Calculated properties

HSE06 gives the (11-20) surface of rhombohedral PbMgSeTe in R3m (8.5 Å slab) an ionization energy of 5.53 eV.

r2SCAN+rVV10 predicts that a sheet of BN in P-6m2 (3 layers) has an electron affinity of 1.05 eV. As measured, BN (cubic, F-43m) has an electron affinity of -0.3 eV.

HSE06@PBE gives zinc-blende InP in F-43m a calculated smallest direct gap of 1.077 eV. When InP (F-43m) is measured, the band gap is 1.35 eV (300 K).

PBE gives a neutral missing vanadium atom (Va_V) in rhombohedral HfNb2VC4 in R3m (32-atom supercell) a mean outward shift of the defect site's first shell of neighbours of 0.064 Å and a largest shift of a host atom of 0.085 Å.